First-principles data

- AuBiAsBr (R3m, No. 160), sheet, 2-layer-thick film: revPBE+D3(BJ) (remark: doubtful) E_vac − EF 5.31 eV
- LaYI6 (R3, No. 146): PBE+D3(BJ) harmonic average of the effective mass of holes over crystal directions 0.765 m_e, shear modulus (VRH average) 5.55 GPa, Young's modulus (Voigt–Reuss–Hill average) 14.14 GPa, highest Γ-point phonon frequency of the simulation cell 172.5 cm⁻¹, mixing enthalpy with respect to R-3 YI3 and R-3 LaI3 0.575 meV/atom, ν (Hill average) 0.274
- Si2CGe (Cm), neutral C vacancy (site 2 of 3), 36-atom cell: r2SCAN meta-GGA DOS within ~0.4 eV of EF 0.140 states/eV per atom
- CaPtGa (010) surface (Pnma, No. 62), slab thickness = 6.6 Å: PET-OMAD-S (machine-learned potential) surface energy γ 0.98 J/m^2